First-principles data

transition-state theory on ωB97M-V//r²SCAN+rVV10 run on amorphous SiO2 with 4.1 OH/nm², reaction O-H* + GaMe3 → O-GaMe2* + CH4 (GaMe3 = trimethylgallium) at a full inhibitor layer of (dimethylamino)trimethylsilane (bound by SiMe3(NMe2) + H* → SiC3H9* + C2H7N; 2.8 per nm²), 10 Pa gas pressure, 1.45 nm² cell (remark: not checked against measurements; one patch of a glass that a learned potential made; the slab has a lower form; with estimated vibrations) finished: log10 of the site-normalized net reaction rate in s⁻¹ at 150 °C, with competing channels neglected = -15.1, log10 of the site-normalized net reaction rate in s⁻¹ at 250 °C, with competing channels neglected = -12.8, log10 of the site-normalized net reaction rate in s⁻¹ at 350 °C, with competing channels neglected = -11.2
transition-state theory on rev-vdW-DF2//r²SCAN+rVV10 run on (0001) facet of wurtzite-type ZnO bearing 5.6 bridging hydroxyl (OH) groups per square nanometer, reaction Hf(NMe2)4 → Hf(NMe2)3* + NMe2* (Hf(NMe2)4 = tetrakis(dimethylamido)hafnium) at a full inhibitor layer of (dimethylamino)trimethylsilane (bound by SiMe3(NMe2) + H* → SiC3H9* + C2H7N; 2.8 per nm²), less one molecule per cell,, 10 Pa gas pressure, 1.44 nm² cell (remark: not checked against measurements; a lower path may exist; a surface atom is drawn up, over an unknown barrier; from a constrained structure, not a true saddle; other bonds change too; the polar slab has an unscreened field; the top may be a constrained point on the way into the layer; with estimated vibrations) finished: log10 of the site-normalized net reaction rate in s⁻¹ at 150 °C, with competing channels neglected = -8.6, log10 of the site-normalized net reaction rate in s⁻¹ at 250 °C, with competing channels neglected = -8.4, log10 of the site-normalized net reaction rate in s⁻¹ at 350 °C, with competing channels neglected = -8.7
transition-state theory on optB88-vdW//r²SCAN+rVV10 run on bare W(110), reaction C6H13F3NSi* → C3H4F3* + C3H9NSi* at a full inhibitor layer of (dimethylamino)dimethyl(3,3,3-trifluoropropyl)silane (bound by SiMe2(C2H4CF3)(NMe2) → SiC6H13NF3* + CH3*; 1.3 per nm²), 1.48 nm² cell (remark: r2SCAN+rVV10 missed its lab check on layers' densities and losses; faster ways of decomposing weren't searched; the product can fall back, so it assumes a further step that takes 1 s; the products may lie far above their lowest places; with estimated vibrations) finished: log10 of the site-normalized net reaction rate in s⁻¹ at 150 °C, with competing channels neglected = -1.2, log10 of the site-normalized net reaction rate in s⁻¹ at 250 °C, with competing channels neglected = -1.0, log10 of the site-normalized net reaction rate in s⁻¹ at 350 °C, with competing channels neglected = -0.9, log10 of the site-normalized net reaction rate in s⁻¹ at 450 °C, with competing channels neglected = -0.8
transition-state theory on rev-vdW-DF2//r²SCAN+rVV10 run on bare TiN(100) surface, reaction [C4H9S]* + Y(MeCp)3 → MeCp* + [C4H9S]Y(MeCp)2 (Y(MeCp)3 = tris(methylcyclopentadienyl)yttrium) at a full inhibitor layer of butanethiol (bound by BuSH → C4H9S* + ½ H2; 5.6 per nm²), 10 Pa gas pressure, 1.78 nm² cell (remark: not checked against measurements; an inhibitor lifts off the surface, over an unknown barrier; from a constrained structure, not a true saddle; its electronic state is in doubt; the final products' energy is unknown; the reference layer relaxed to a lower form; with estimated vibrations) finished: log10 of the site-normalized net reaction rate in s⁻¹ at 150 °C, with competing channels neglected = -58.0, log10 of the site-normalized net reaction rate in s⁻¹ at 250 °C, with competing channels neglected = -47.1, log10 of the site-normalized net reaction rate in s⁻¹ at 350 °C, with competing channels neglected = -39.7
transition-state theory on ωB97M-V//r²SCAN+rVV10 run on amorphous HfO2 with 6.7 OH per nm², carrying the product of O-H* + RuCpEt(CO)2 → O-RuEt(CO)2* + CpH, reaction RuEt(CO)2* + H2 → RuH(CO)2* + C2H6, 10 Pa gas pressure, 1.19 nm² cell (remark: not checked against measurements; one patch of a glass that a learned potential made; the precursor's own reaction is doubtful) finished: log10 of the site-normalized net reaction rate in s⁻¹ at 150 °C, with competing channels neglected = -1.8, log10 of the site-normalized net reaction rate in s⁻¹ at 250 °C, with competing channels neglected = -0.9, log10 of the site-normalized net reaction rate in s⁻¹ at 350 °C, with competing channels neglected = -0.3, log10 of the site-normalized net reaction rate in s⁻¹ at 450 °C, with competing channels neglected = 0.2
transition-state theory on r²SCAN+rVV10 run on clean platinum (111) surface, reaction HfCl4 → HfCl3* + Cl* at a full inhibitor layer of pyridine (bound by pyridine → C5H4N* + ½ H2; 4.2 per nm²), less one molecule per cell,, 10 Pa gas pressure, 1.67 nm² cell (remark: not checked against measurements; from a constrained structure, not a true saddle; the inhibitors move aside, over an unknown barrier; the product can fall back, so it assumes a further step that takes 1 s; the top may be a constrained point on the way into the layer; with estimated vibrations) finished: log10 of the site-normalized net reaction rate in s⁻¹ at 150 °C, with competing channels neglected = 4.1, log10 of the site-normalized net reaction rate in s⁻¹ at 250 °C, with competing channels neglected = 2.1, log10 of the site-normalized net reaction rate in s⁻¹ at 350 °C, with competing channels neglected = -0.2
transition-state theory on r²SCAN+rVV10 run on bare Cu(111), reaction Ru(tmm)(CO)3 → Ru(tmm)(CO)2* + CO* (Ru(tmm)(CO)3 = tricarbonyl(trimethylenemethane)ruthenium) at a full inhibitor layer of 1,3-diisopropylimidazol-2-ylidene (bound by IiPr → IiPr*; 1.3 per nm²), 1.48 nm² cell, gas at 10 Pa (remark: not checked against measurements; from a constrained structure, not a true saddle; the inhibitors move aside, over an unknown barrier; the product can fall back, so it assumes a further step that takes 1 s; the top may be a constrained point on the way into the layer; with estimated vibrations) finished: log10 of the site-normalized net reaction rate in s⁻¹ at 150 °C, with competing channels neglected = -6.7, log10 of the site-normalized net reaction rate in s⁻¹ at 250 °C, with competing channels neglected = -7.6, log10 of the site-normalized net reaction rate in s⁻¹ at 350 °C, with competing channels neglected = -8.5
transition-state theory on r²SCAN+rVV10 run on clean cobalt (0001) surface, reaction Ru(EtCp)(dmpd) → C14H19Ru* + H* (by C-H scission; Ru(EtCp)(dmpd) = (2,4-dimethylpentadienyl)(ethylcyclopentadienyl)ruthenium), 10 Pa gas pressure, 0.84 nm² cell (remark: this method missed its lab check on sticking probabilities; a lower, reacted state exists; assumes that the H is carried off; crowded by its periodic images; the saddle may be that of another motion) finished: log10 of the site-normalized net reaction rate in s⁻¹ at 150 °C, with competing channels neglected = 4.2, log10 of the site-normalized net reaction rate in s⁻¹ at 250 °C, with competing channels neglected = 4.1, log10 of the site-normalized net reaction rate in s⁻¹ at 350 °C, with competing channels neglected = 4.0, log10 of the site-normalized net reaction rate in s⁻¹ at 450 °C, with competing channels neglected = 3.8
transition-state theory on HSE06-D3(BJ)//r²SCAN+rVV10 run on wurtzite-type CoO(0001) surface with a bridging OH coverage of 5.7 nm⁻² (model of the native oxide of Co), reaction O-H* + Ru(EtCp)2 → O-Ru(EtCp)* + EtCpH (Ru(EtCp)2 = bis(ethylcyclopentadienyl)ruthenium) at a full inhibitor layer of (dimethylamino)trimethylsilane (bound by SiMe3(NMe2) + H* → SiC3H9* + C2H7N; 2.8 per nm²), 10 Pa gas pressure, 1.40 nm² cell (remark: not checked against measurements; from a constrained structure, not a true saddle; the final products' energy is unknown; with estimated vibrations) finished: log10 of the site-normalized net reaction rate in s⁻¹ at 150 °C, with competing channels neglected = -65.6, log10 of the site-normalized net reaction rate in s⁻¹ at 250 °C, with competing channels neglected = -53.3, log10 of the site-normalized net reaction rate in s⁻¹ at 350 °C, with competing channels neglected = -44.9
transition-state theory on r²SCAN+rVV10 run on clean ruthenium (0001) surface, reaction Ru(tmm)(CO)3 → C7H5O3Ru* + H* (by C-H scission; Ru(tmm)(CO)3 = tricarbonyl(trimethylenemethane)ruthenium) at a full inhibitor layer of acetone (bound by acetone → C3H5O* + ½ H2; 4.4 per nm²), 10 Pa gas pressure, 1.57 nm² cell (remark: not checked against measurements; an unconfirmed saddle; assumes that the H is carried off; no path to this product was searched; the inhibitors move aside, over an unknown barrier; with estimated vibrations) finished: log10 of the site-normalized net reaction rate in s⁻¹ at 150 °C, with competing channels neglected = -9.0, log10 of the site-normalized net reaction rate in s⁻¹ at 250 °C, with competing channels neglected = -7.5, log10 of the site-normalized net reaction rate in s⁻¹ at 350 °C, with competing channels neglected = -6.5
transition-state theory on r²SCAN+rVV10 run on AlN(0001), with NH2 on three in four of the top Al atoms and NH3 on the rest, carrying the product of Ru(chd)(CO)3 → Ru(chd)(CO)2* + CO, reaction Ru(chd)(CO)2* + H2 → Ru(chd)(CO)2(H2) (which leaves the surface), 10 Pa gas pressure, 1.00 nm² cell (remark: not checked against measurements; a barrierless path may exist; the polar slab has an unscreened field; the surface rearranged as it relaxed) finished: log10 of the site-normalized net reaction rate in s⁻¹ at 150 °C, with competing channels neglected = 2.4, log10 of the site-normalized net reaction rate in s⁻¹ at 250 °C, with competing channels neglected = 2.9, log10 of the site-normalized net reaction rate in s⁻¹ at 350 °C, with competing channels neglected = 3.2, log10 of the site-normalized net reaction rate in s⁻¹ at 450 °C, with competing channels neglected = 3.5
transition-state theory on optB88-vdW//r²SCAN+rVV10 run on Si(100)-(2×1):NH2,H (one pair per dimer, NH2 confined to one side of the dimer row), reaction N-H* + MoOCl4 → N-MoOCl3* + HCl, 10 Pa gas pressure, 1.18 nm² cell (remark: r2SCAN+rVV10 missed its lab check on sticking probabilities; an electron probably moves on adsorption; the adsorbed by-product has given its proton to another atom; the path was followed in a higher electronic state) finished: log10 of the site-normalized net reaction rate in s⁻¹ at 150 °C, with competing channels neglected = 4.0, log10 of the site-normalized net reaction rate in s⁻¹ at 250 °C, with competing channels neglected = 4.1, log10 of the site-normalized net reaction rate in s⁻¹ at 350 °C, with competing channels neglected = 4.1, log10 of the site-normalized net reaction rate in s⁻¹ at 450 °C, with competing channels neglected = 3.8
transition-state theory on HSE06-D3(BJ)//r²SCAN+rVV10 run on amorphous Si3N4 with 4.3×10¹⁴ cm⁻² NH2 and 4.3×10¹⁴ cm⁻² NH, reaction NH2* + APTES → C9H22NO3Si* + NH3 (APTES = (3-aminopropyl)triethoxysilane), 10 Pa gas pressure, 1.16 nm² cell (remark: r2SCAN+rVV10 missed its lab check on sticking probabilities; a higher saddle may lie on the way; crowded by its periodic images; its edge-sharing tetrahedra may be unusually reactive; one patch of a glass that a learned potential made; the slab has a lower form) finished: log10 of the site-normalized net reaction rate in s⁻¹ at 150 °C, with competing channels neglected = -7.7, log10 of the site-normalized net reaction rate in s⁻¹ at 250 °C, with competing channels neglected = -6.9, log10 of the site-normalized net reaction rate in s⁻¹ at 350 °C, with competing channels neglected = -6.5, log10 of the site-normalized net reaction rate in s⁻¹ at 450 °C, with competing channels neglected = -6.1
transition-state theory on r²SCAN+rVV10 run on hydroxylated (0001) face of hexagonal La2O3 at an areal OH density of 10.0 nm⁻², reaction [C4H9S]* + MoO2Cl2 → Cl* + [C4H9S]MoO2Cl at a full inhibitor layer of butanethiol (bound by BuSH + OH* → C4H9S* + H2O; 5.8 per nm²), 10 Pa gas pressure, 1.20 nm² cell (remark: not checked against measurements; from a constrained structure, not a true saddle; in the adsorbed product the ligand only bridges to the surface; other bonds change too; the constraint may raise the top; the slab has a lower form; the surface has many forms, and lower ones may exist; with estimated vibrations) finished: log10 of the site-normalized net reaction rate in s⁻¹ at 250 °C, with competing channels neglected = -10.5, log10 of the site-normalized net reaction rate in s⁻¹ at 400 °C, with competing channels neglected = -8.5, log10 of the site-normalized net reaction rate in s⁻¹ at 550 °C, with competing channels neglected = -7.1
transition-state theory on r²SCAN+rVV10 run on Si0.5Ge0.5(100) whose mixed Si-Ge dimers bear OH on Si and H on Ge, on alternating sides of the row, reaction O-H* + MoCl5 → O-MoCl4* + HCl at a full inhibitor layer of (dimethylamino)trimethylsilane (bound by SiMe3(NMe2) + H* → SiC3H9* + C2H7N; 3.3 per nm²), less one molecule per cell,, 10 Pa gas pressure, 1.22 nm² cell (remark: not checked against measurements; an electron may have moved between the precursor and the surface; one random arrangement of the alloy; with estimated vibrations) finished: log10 of the site-normalized net reaction rate in s⁻¹ at 250 °C, with competing channels neglected = 1.0, log10 of the site-normalized net reaction rate in s⁻¹ at 400 °C, with competing channels neglected = 0.5, log10 of the site-normalized net reaction rate in s⁻¹ at 550 °C, with competing channels neglected = 0.3
transition-state theory on optB88-vdW//r²SCAN+rVV10 run on 0.50 ML O/Mo(110) in the (2×1) phase (3-fold hollow sites), reaction C4H9S* → C4H8 + S* + H* at a full inhibitor layer of butanethiol (bound by BuSH → C4H9S* + ½ H2; 5.0 per nm²), slab cell with a surface area of 1.82 nm² (remark: r2SCAN+rVV10 missed its lab check on layers' densities and losses; the loss may only thin the layer; with estimated vibrations) finished: log10 of the site-normalized net reaction rate in s⁻¹ at 150 °C, with competing channels neglected = -2.0, log10 of the site-normalized net reaction rate in s⁻¹ at 250 °C, with competing channels neglected = 0.8, log10 of the site-normalized net reaction rate in s⁻¹ at 350 °C, with competing channels neglected = 2.8, log10 of the site-normalized net reaction rate in s⁻¹ at 450 °C, with competing channels neglected = 4.2
transition-state theory on r²SCAN+rVV10 run on amorphous MoO3 with an OH density of 4.1 nm⁻², as a model of native Mo oxide, reaction C2H3O2* + H2 → AcOH + H* at a full inhibitor layer of acetic acid (bound by AcOH + OH* → C2H3O2* + H2O; 4.1 per nm²), 10 Pa gas pressure, 1.46 nm² cell (remark: this method missed its lab check on layers' densities and losses; an upper limit; from a constrained structure, not a true saddle; one patch of a glass that a learned potential made; the loss may only thin the layer; the reference surface relaxed to a lower form; with estimated vibrations) finished: log10 of the site-normalized net reaction rate in s⁻¹ at 150 °C, with competing channels neglected = -12.1, log10 of the site-normalized net reaction rate in s⁻¹ at 250 °C, with competing channels neglected = -9.0, log10 of the site-normalized net reaction rate in s⁻¹ at 350 °C, with competing channels neglected = -6.9, log10 of the site-normalized net reaction rate in s⁻¹ at 450 °C, with competing channels neglected = -5.4
transition-state theory on optB88-vdW//r²SCAN+rVV10 run on bare CoSi2(111) with the surface stacking sequence Si/Co/Si, reaction HfCl4 → HfCl3* + Cl* at a full inhibitor layer of aniline (bound by aniline → C6H6N* + H*; 3.6 per nm²), less one molecule per cell,, 10 Pa gas pressure, 1.10 nm² cell (remark: not checked against measurements; an unconfirmed saddle; the product can fall back, so it assumes a further step that takes 1 s; with estimated vibrations) finished: log10 of the site-normalized net reaction rate in s⁻¹ at 150 °C, with competing channels neglected = 0.1, log10 of the site-normalized net reaction rate in s⁻¹ at 250 °C, with competing channels neglected = -2.2, log10 of the site-normalized net reaction rate in s⁻¹ at 350 °C, with competing channels neglected = -3.9
transition-state theory on rev-vdW-DF2//r²SCAN+rVV10 run on amorphous Al2O3 with 7.2 OH per nm², reaction Mo(CO)6 → Mo(CO)5* + CO at a full inhibitor layer of octylphosphonic acid (bound by OctPO3H2 → OctPO3H2*; 4.5 per nm²), 1.11 nm² cell, gas at 10 Pa (remark: not checked against measurements; a structure isn't fully relaxed; from a constrained structure, not a true saddle; one patch of a glass that a learned potential made; the final products' energy is unknown; the reference layer relaxed to a lower form; the slab has a lower form; with estimated vibrations) finished: log10 of the site-normalized net reaction rate in s⁻¹ at 150 °C, with competing channels neglected = -79.6, log10 of the site-normalized net reaction rate in s⁻¹ at 250 °C, with competing channels neglected = -64.5, log10 of the site-normalized net reaction rate in s⁻¹ at 350 °C, with competing channels neglected = -54.2
transition-state theory on r²SCAN+rVV10 run on non-crystalline RuO2 skin on Ru(0001) carrying 3.8 OH groups per nm² (native oxide of ruthenium, modelled), reaction [C2H3O2]* + Ru(EtCp)2 → EtCp* + [C2H3O2]Ru(EtCp) (Ru(EtCp)2 = bis(ethylcyclopentadienyl)ruthenium) at a full inhibitor layer of acetic acid (bound by AcOH + OH* → C2H3O2* + H2O; 3.8 per nm²), 10 Pa gas pressure, 1.57 nm² cell (remark: not checked against measurements; no saddle was found; one patch of a glass that a learned potential made; the products lie above the transition state; with estimated vibrations) finished: log10 of the site-normalized net reaction rate in s⁻¹ at 150 °C, with competing channels neglected = -28.4, log10 of the site-normalized net reaction rate in s⁻¹ at 250 °C, with competing channels neglected = -22.4, log10 of the site-normalized net reaction rate in s⁻¹ at 350 °C, with competing channels neglected = -18.3
transition-state theory on rev-vdW-DF2//r²SCAN+rVV10 run on pristine NiSi(010) in the Pnma setting, where b is the smallest lattice parameter, reaction RuCp2 → C10H9Ru* + H* (by C-H scission; RuCp2 = bis(cyclopentadienyl)ruthenium), 10 Pa gas pressure, 1.13 nm² cell (remark: this method missed its lab check on sticking probabilities; a higher saddle may lie on the way; assumes that the H is carried off; crowded by its periodic images; the adsorbed molecule has a nearly broken bond; the slab has a lower form; with estimated vibrations) finished: log10 of the site-normalized net reaction rate in s⁻¹ at 150 °C, with competing channels neglected = -3.5, log10 of the site-normalized net reaction rate in s⁻¹ at 250 °C, with competing channels neglected = -0.5, log10 of the site-normalized net reaction rate in s⁻¹ at 350 °C, with competing channels neglected = 1.6, log10 of the site-normalized net reaction rate in s⁻¹ at 450 °C, with competing channels neglected = 2.9
transition-state theory on ωB97M-V//r²SCAN+rVV10 run on amorphous Si2N2O with 1.7 NH2, 3.4 OH and 3.4 NH per nm², reaction O-H* + Hf(MeCp)2Me(OMe) → O-Hf(MeCp)2(OMe)* + CH4 (Hf(MeCp)2Me(OMe) = methoxo(methyl)bis(methylcyclopentadienyl)hafnium), 1.18 nm² cell, gas at 10 Pa (remark: r2SCAN+rVV10 missed its lab check on sticking probabilities; its edge-sharing tetrahedra may be unusually reactive; one patch of a glass that a learned potential made; the slab has a lower form; with estimated vibrations) finished: log10 of the site-normalized net reaction rate in s⁻¹ at 150 °C, with competing channels neglected = -1.7, log10 of the site-normalized net reaction rate in s⁻¹ at 250 °C, with competing channels neglected = -2.2, log10 of the site-normalized net reaction rate in s⁻¹ at 350 °C, with competing channels neglected = -2.6, log10 of the site-normalized net reaction rate in s⁻¹ at 450 °C, with competing channels neglected = -2.8
transition-state theory on HSE06-D3(BJ)//r²SCAN+rVV10 run on Ge(100)-(2×1):H with one H per dimer atom, reaction Ge-H* + MoO2Cl2 → Ge-MoO2Cl* + HCl, 10 Pa gas pressure, 1.28 nm² cell (remark: r2SCAN+rVV10 missed its lab check on sticking probabilities; with estimated vibrations) finished: log10 of the site-normalized net reaction rate in s⁻¹ at 150 °C, with competing channels neglected = -4.7, log10 of the site-normalized net reaction rate in s⁻¹ at 250 °C, with competing channels neglected = -3.8, log10 of the site-normalized net reaction rate in s⁻¹ at 350 °C, with competing channels neglected = -3.1, log10 of the site-normalized net reaction rate in s⁻¹ at 450 °C, with competing channels neglected = -2.6
transition-state theory on r²SCAN+rVV10 run on amorphous InGaZnO4 with 6.9 OH/nm², reaction Hf(MeCp)2Me(OMe) → Hf(MeCp)2(OMe)* + Me* (with one of the surface's OH pulled off it and onto the Hf in the product's settled form, so that the unit has no bond to the surface; Hf(MeCp)2Me(OMe) = methoxo(methyl)bis(methylcyclopentadienyl)hafnium), 10 Pa gas pressure, 1.16 nm² cell (remark: this method missed its lab check on sticking probabilities; a product has no bond to the surface, and might desorb; one patch of a glass that a learned potential made; the product can fall back, so it assumes a further step that takes 1 s; the slab has a lower form; with estimated vibrations) finished: log10 of the site-normalized net reaction rate in s⁻¹ at 150 °C, with competing channels neglected = 4.1, log10 of the site-normalized net reaction rate in s⁻¹ at 250 °C, with competing channels neglected = 3.3, log10 of the site-normalized net reaction rate in s⁻¹ at 350 °C, with competing channels neglected = 0.7, log10 of the site-normalized net reaction rate in s⁻¹ at 450 °C, with competing channels neglected = -2.0
transition-state theory on r²SCAN+rVV10 run on amorphous WO3 with 4.1 OH per nm² (a model of tungsten's native oxide), reaction Mo(cht)(CO)3 → Mo(cht)(CO)2* + CO (Mo(cht)(CO)3 = tricarbonyl(cycloheptatriene)molybdenum), 1.46 nm² cell, gas at 10 Pa (remark: this method missed its lab check on sticking probabilities; a structure isn't fully relaxed; one patch of a glass that a learned potential made; the path was followed in a higher electronic state) finished: log10 of the site-normalized net reaction rate in s⁻¹ at 150 °C, with competing channels neglected = -10.7, log10 of the site-normalized net reaction rate in s⁻¹ at 250 °C, with competing channels neglected = -8.8, log10 of the site-normalized net reaction rate in s⁻¹ at 350 °C, with competing channels neglected = -7.5, log10 of the site-normalized net reaction rate in s⁻¹ at 450 °C, with competing channels neglected = -6.5